Calculations on Sc2Pt2Se7 [Fd-3m] with PBEsol yield a formation enthalpy of -0.88 eV/atom.
With LDA, we obtain for the neutral vanadium vacancy (site 1 of 3) in V10Si6C [P-31m] (34-atom supercell, referenced to the pure elements) (remark: doubtful: it includes the strain energy of another functional's geometry) a defect formation enthalpy ΔHf of 2.44 eV.
With MACE-MPA-0 (machine-learned potential), we obtain for the neutral Al vacancy in Mg4AlNbO8 [F-43m] (56-atom supercell, referenced to the pure elements) a defect formation enthalpy ΔHf of 12.44 eV.
With HSE06, we obtain for a (101) slab of ScV2Ga4 [I4/mmm] (8.0 Å thick film) an average DOS within approximately ±0.2 eV of the Fermi level of 0.571 states/eV per atom.
Calculations on a (101) slab of Sr4Zn [I4/m] (7.5 Å thick film) with BEEF-vdW yield an average DOS within approximately ±0.2 eV of the Fermi level of 1.265 states/eV per atom.
With BLYP, we obtain for a (100) slab of LaFeCN [P4/nmm] (5.4 Å thick film) (remark: doubtful) a workfunction of 2.19 eV.
With PET-OMAD-S (machine-learned potential), we obtain for InGaAl2P2Sb2 [Cm] a formation enthalpy of -0.19 eV/atom.
Calculations on the (100) surface of Ti2WB2 [P4/mbm] (6.0 Å film) with TM yield a workfunction of 3.97 eV.
Calculations on the (11-20) surface of SrZnSi [P63/mmc] (8.5 Å film) with HSE06 (remark: doubtful: it includes the strain energy of another functional's geometry) yield a surface energy σ of 0.97 J m⁻².
Calculations on AlB2-type gadolinium diboride with PBEsol+SOC yield an average DOS within approximately ±0.2 eV of the Fermi level of 0.505 states/eV per atom, a max. atomic spin moment ms of 6.810 μ_B and a highest atom-resolved orbital moment mL in absolute value of 0.009 μ_B.
Calculations on Sr on the Ba site in Ba2Zn3In4Sn [P-4m2] (doped with 25% strontium) with optB88-vdW (remark: doubtful: the k-mesh, or the interpolation on it, may be too coarse) yield an average DOS within approximately ±0.4 eV of the Fermi level of 0.368 states/eV per atom.
Calculations on Ti4Ag3Au5 [Imm2] with AM05 (remark: doubtful: it includes the strain energy of another functional's geometry) yield a formation enthalpy of -0.21 eV/atom.
Calculations on the neutral N vacancy (site 1 of 3) in Ta4Nb4CN3 [P3m1] (48-atom supercell) with r2SCAN+SOC yield an average DOS within approximately ±0.4 eV of the Fermi level of 0.449 states/eV per atom.
Calculations on the neutral Mn vacancy in stannite CuMn2InSe4 (32-atom supercell) with PBEsol yield a total spin magnetic moment of the cell of 3 μ_B and a max. atomic spin moment ms of 4.060 μ_B.
Calculations on Ga substituting for Al in AlTaC2 [P3m1] (1 in 9) with OFR2 yield an average DOS within approximately ±0.4 eV of the Fermi level of 0.128 states/eV per atom.
With r²SCAN, we obtain for PtNi3Cu2Al4 [P3m1] an average DOS within approximately ±0.4 eV of the Fermi level of 0.468 states/eV per atom.
With r²SCAN, we obtain for As on the O site in Hf2N2O [I4/mmm] (sublattice concentration 1/5) a cell length a of 3.966 angstrom, a lattice parameter c of 11.22 angstrom, an average distance from the impurity site to the 2 nearest atoms of 2.479 angstrom and a relative variation of the volume per atom of 2.972 %.
Calculations on a (100) slab of SrCuMnGe2 [I-4m2] (6.3 Å thick film) with HSE06 (remark: doubtful) yield a spin polarization near the Fermi level of 42.85 %.
With PBEsol, we obtain for a (010) slab of Sc4ZrN5 [Immm] (8.9 Å thick film) an average DOS within approximately ±0.2 eV of the Fermi level of 0.149 states/eV per atom.
With r²SCAN, we obtain for La2YRhPd2Sn3 [Amm2] a cell length a of 4.113 angstrom, a unit-cell edge length b of 13.25 angstrom, a lattice parameter c of 7.593 angstrom, a mass density of 8.335 g/cc, a ⟨dNN⟩ of 2.899 angstrom and a min. internuclear distance of 2.768 angstrom.
With PBEsol, we obtain for a (001) thin film of dicerium trisulfide (thickness ≈ 8 Å, Te substituted for the outermost S) a ⟨dNN⟩ of 2.819 angstrom, a height difference Δz between the highest and lowest atoms of 7.783 angstrom and a first-neighbor distance from a substitutional site to the film's host atoms of 3.063 angstrom.
Calculations on the neutral Au vacancy in ZrAuCu4 [F-43m] (24-atom supercell, referenced to the pure elements) with LDA (remark: doubtful: it includes the strain energy of another functional's geometry) yield a defect formation enthalpy ΔHf of 3.04 eV.
With PBEsol, we obtain for the neutral Pd vacancy in V3Mo2Pd [P4/mmm] (24-atom supercell) an average DOS within approximately ±0.4 eV of the Fermi level of 0.977 states/eV per atom.
Calculations on Ba2CuTeO6 [I4/mmm] with PBEsol yield a cell length a of 5.630 angstrom and a lattice parameter c of 8.382 angstrom.
Calculations on Zr on the Ti site in TiPdTe4 [P-3m1] (sublattice concentration 1/4) with SCAN+rVV10 yield a substitutional energy of -0.62 eV.
Calculations on Cs2Rb2HgBi2 [R-3m] with PBEsol yield a formation enthalpy of -0.40 eV/atom.
Calculations on a (110) thin film of HfAl (thickness ≈ 12 Å, Ta substituted for the outermost Hf) with PBEsol yield an average DOS within approximately ±0.2 eV of the Fermi level of 0.692 states/eV per atom.
Calculations on Ge on the Al site in V6MoAl [Pm-3] (sublattice concentration 1/4) with r²SCAN yield an average DOS within approximately ±0.4 eV of the Fermi level of 0.968 states/eV per atom.
With PBEsol, we obtain for MnRu3Ir2 [P2/m] a mass density of 15.51 g/cc, a ⟨dNN⟩ of 2.610 angstrom, a cell length a of 4.605 angstrom, a unit-cell edge length b of 2.662 angstrom, a lattice parameter c of 6.484 angstrom and a conventional unit cell angle β of 90.08 deg.
With LDA, we obtain for Mg12Zn2InGa3 [P-6] a volume of 19.1 Å³ per atom.
With PET-OMAD-S (machine-learned potential), we obtain for ordered NbW0.8Mo0.2 [P4/mmm] a bulk elastic modulus of 214 GPa.
With PBEsol, we obtain for Mn4Ru8Sb3As [Pm-3m] an average DOS within approximately ±0.4 eV of the Fermi level of 0.571 states/eV per atom, a spin polarization near the Fermi level of 84.62 %, a max. atomic spin moment ms of 3.633 μ_B, an E_MAE (easy axis > 0) of 0.000 meV/atom, a magnetocrystalline anisotropy energy density (positive for an easy axis) of 0.000 MJ/m³ and an orbital contribution to the magnetic moment of the most magnetic element of 0.035 μ_B.